Calculated properties

formula & symmetry & case & method & remark & defect formation enthalpy ΔH$_f$ [eV] \\
\hline
cubic cobalt phosphoselenide & P2$_1$3 & neutral vacancy on the Se sublattice, 48-atom host supercell, chemical potentials taken from the elemental phases & HSE & doubtful: it includes the strain energy of another functional's geometry & 3.9 \\
monoclinic W$_3$GaAl$_3$Ge$_2$ (tungsten gallium aluminum germanide) & C2 & neutral C in an interstitial position, 27-atom host supercell, chemical potentials taken from the elemental phases & r²SCAN & - & 2.2 \\